Computed values

At the DFT (r2SCAN) level, CaEuTbNbO6 (space group P-1) shows a density of 6.61 g/cm³ and an energy above competing phases of 8 meV/atom.